{"compound": "YTiF6", "space_group": "Immm", "method": "r²SCAN+U", "energy above hull [meV/atom]": 56, "density [g/cm³]": 2.91}
{"compound": "YHfSbO6", "space_group": "P-31c", "method": "r²SCAN", "energy above hull [meV/atom]": 72, "cohesive energy [eV/atom]": 6.29, "density [g/cm³]": 6.77, "formation energy with spin-orbit coupling [eV/atom]": -2.943}